Calculated properties

RuO4 adsorbate on a hydroxylated monoclinic ZrO2(-111) surface with a bridging OH coverage of 4.5 per nm², undissociated, 0.75 molecules/nm² | r²SCAN+rVV10 (remark: a bond of the surface opens) | shortest O-Zr bond length between adsorbate and surface: 2.18 angstrom | shortest Ru-O bond length between adsorbate and surface: 2.12 angstrom | smallest H-acceptor separation among surface-donated O-H···O hydrogen bonds: 1.83 angstrom | maximum adsorption-induced Ru–O bond length change: 0.113 angstrom